Compound & Space group & Case & Theory & Computed min. direct gap [eV] & Hole effective mass mh* harmonically averaged over directions [m0] \\
\hline
AgSbS16F6 & C2/c, #15 & under 2 GPa pressure & HSE06+D3(BJ) & 3.511 & 2.031 \\